Computed values

Q: What does r²SCAN give for Rb2Sr(CO3)2 (R-3m, No. 166)?
A: The nearest neighbours (C–O) is 1.29 Å, the nearest neighbours (Sr–O) is 2.48 Å and the nearest neighbours (Rb–O) is 2.96 Å.